Calculated properties

cubic Ir2HgGa in Fm-3m, #225; vdW-DF-cx (remark: without LO-TO splitting); ω_max(Γ): 182 cm-1
tetragonal Ba2IrRhTa2F2 in P-4m2, #115; PET-MAD-S 1.6 (machine-learned potential) (remark: without LO-TO splitting); ω_max(Γ): 193 cm-1
In3Cu2Co2Sb3 in P3m1; GGA-PBEsol (remark: without LO-TO splitting); ω_max(Γ): 231 cm-1
trigonal Ga2NSb in P3m1, #156, at 5 GPa; PET-OMat-S (machine-learned potential) (remark: without LO-TO splitting); ω_max(Γ): 565 cm-1
Hg7S3Te4 in R3m; SevenNet-0 (machine-learned potential) (remark: without LO-TO splitting); ω_max(Γ): 243 cm-1
tetragonal Fe5Co2Ni in I4/mmm, #139; PET-OMat-S (machine-learned potential) (remark: without LO-TO splitting); ω_max(Γ): 295 cm-1
orthorhombic Pt5Ru in Cmmm, #65; PET-OMat-S (machine-learned potential) (remark: without LO-TO splitting); ω_max(Γ): 186 cm-1
rhombohedral Ga4Al3P4As3 in R3m, #160; PET-OMAD-S (machine-learned potential) (remark: without LO-TO splitting); ω_max(Γ): 438 cm-1
tetragonal HfZrN2O in I4mm, #107; GGA-PBEsol (remark: without LO-TO splitting); ω_max(Γ): 778 cm-1
orthorhombic TiSiO4 in Cmmm, #65, keeping the GeSiO4 lattice; r²SCAN (remark: without LO-TO splitting); ω_max(Γ): 959 cm-1
orthorhombic PtAu3Cu2Al10 in Amm2, #38; EAM (force field) (remark: doubtful: it relaxed to a cell whose proportions differ from the given one's by over 8%; without LO-TO splitting); ω_max(Γ): 305 cm-1
orthorhombic FeCoB2 in Imma, #74; MACE-MPA-0 (machine-learned potential) (remark: without LO-TO splitting); ω_max(Γ): 792 cm-1
Ni5GaP in P4/mmm; HSEsol (remark: without LO-TO splitting); ω_max(Γ): 420 cm-1
Y2TaNbPb2 in P-4m2; HSE03 (remark: without LO-TO splitting); ω_max(Γ): 202 cm-1
hexagonal LuAu2 in P6/mmm, #191, +1.2% [0001] uniaxial strain; vdW-DF-cx (remark: without LO-TO splitting); ω_max(Γ): 167 cm-1
VRu2MoN4 in P3m1; MACE-MPA-0 (machine-learned potential) (remark: without LO-TO splitting); ω_max(Γ): 507 cm-1
monoclinic Ti2CdCl4 in C2/m, #12; PET-OMat-S (machine-learned potential) (remark: without LO-TO splitting); ω_max(Γ): 384 cm-1
tetragonal MgScAl6 in P4/mmm, #123; GGA-PBEsol (remark: without LO-TO splitting); ω_max(Γ): 322 cm-1
trigonal Mg4S2SeTe in P3m1, #156, -2% biaxial strain parallel to (0001); GGA-PBEsol (remark: without LO-TO splitting); ω_max(Γ): 367 cm-1
tetragonal MgB2GeN4 in I-42m, #121; PET-MAD-S 1.6 (machine-learned potential) (remark: without LO-TO splitting); ω_max(Γ): 952 cm-1
cubic CuHf in Pm-3m, #221; GGA-PBEsol (remark: without LO-TO splitting); ω_max(Γ): 151 cm-1
NbMnPtAl in F-43m; MACE-MPA-0 (machine-learned potential) (remark: without LO-TO splitting); ω_max(Γ): 259 cm-1
hexagonal SrAuCu4 in P-6m2, #187; PET-OMat-S (machine-learned potential) (remark: without LO-TO splitting); ω_max(Γ): 219 cm-1
C24H12Cl4N4O2S8 in P-1, at 1 GPa; r2SCAN+D3(BJ) (remark: without LO-TO splitting); ω_max(Γ): 3287 cm-1